r²SCAN gives ZnHfN<sub>2</sub> (space group Pna2<sub>1</sub>, #33) (remark: without LO-TO splitting) a maximum zone-center phonon frequency (no LO-TO splitting) of 744 1/cm. r2SCAN+U gives CaGdTiMoO<sub>6</sub> (space group P2<sub>1</sub>, #4) (remark: without LO-TO splitting) a maximum zone-center phonon frequency (no LO-TO splitting) of 732 1/cm.